Computed values

The (100) facet of Pt$_{3}$YAs (space group I4mm, No. 107) (8.0-Å-thick slab) was studied in MS-B86bl (remark: doubtful: it includes the strain energy of another functional's geometry), where its surface energy equals 1.4 J/m². Fe$_{6}$GeGa (space group P$\bar{6}$m2, No. 187) was studied in PBEsol+DMFT, where its largest lasting moment of a d shell in the paramagnet equals 1.410 μB, its largest instantaneous moment of a d shell equals 2.153 μB and its mass enhancement of the quasiparticles equals 3.618. A neutral niobium vacancy defect (site 3 of 3) in Nb$_{5}$TiC$_{3}$ (space group R3, No. 146) (36-atom host supercell, chemical potentials taken from the elemental phases) was studied in SevenNet-0 (machine-learned potential), where its formation energy equals 3.8 eV. Within DFT (PBEsol), the (100) surface of LaRhSiN (space group P4/nmm) (4.0 Å film) is found to have a surface energy of 1.5 J/m². Within r2SCAN meta-GGA, Sc2ZnAl (space group P4/mmm) is found to have a volume of 19 Å³ per atom. Within r2SCAN meta-GGA, Sn$_{4}$Au$_{3}$AgLa$_{2}$ (space group P$\bar{4}$m2, No. 115) is found to have a lattice constant a of 4.646 Å and a lattice constant c of 11.35 Å. Within MS0, KCaAs (space group P4/nmm) is found to have a theoretical band gap of 2.0 eV. Gallium-site indium (site 1 of 2) in AlGa$_{3}$Sb$_{4}$ (space group P$\bar{4}$m2, No. 115) (1 out of 12) was studied in r2SCAN+SOC, where its substitution energy equals 0.1 eV. The (100) facet of NiPtFe (space group C2, No. 5) (8.5-Å-thick slab) was studied in r2SCAN meta-GGA, where its mean distance to the nearest neighbour equals 2.532 Å, its distance between the film's outermost nuclei equals 6.461 Å and its shortest distance between two atoms equals 2.494 Å. Aluminum-site platinum in TiSi2-type Al$_{2}$Ru (1 out of 16) was studied in r2SCAN meta-GGA, where its substitution energy equals 1.7 eV. The (10$\bar{1}$0) facet of Bi$_{2}$In$_{6}$Ni (space group P$\bar{6}$2m, No. 189) (13.8-Å-thick slab) was studied in r2SCAN meta-GGA, where its surface energy equals 0.3 J/m². Cobalt-site manganese (site 1 of 2) in NiCo$_{3}$Si$_{8}$ (space group P4/mmm, No. 123) (1 out of 12) was studied in DFT (PBEsol), where its substitution energy equals 1.4 eV. GaAgAu$_{2}$Ba (space group I$\bar{4}$m2, No. 119) was studied in DFT (PBEsol), where its bulk modulus equals 71 GPa. CrRh3 (space group P-6m2) was studied in r2SCAN+rVV10, where its theoretical band gap equals 0.0 eV. Within r2SCAN meta-GGA, SnGaAlMgAs$_{4}$ (space group I$\bar{4}$, No. 82) is found to have a hole mass (harmonic mean over directions) of 0.203 m_e, a shear modulus (Hill average) of 33.50 GPa, a Young's modulus (Hill average) of 85.43 GPa, an energy of mixing from MgGa2SnAs4 and MgAl2SnAs4 in the I-42m structure of 1.310 meV/atom, a Poisson's ratio (Hill average) of 0.275 and a longitudinal speed of sound in a polycrystal of 4.918 km/s. Within HSE06 hybrid DFT, Pt$_{2}$Nb (space group Fmmm, No. 69) is found to have a theoretical band gap of 0.0 eV.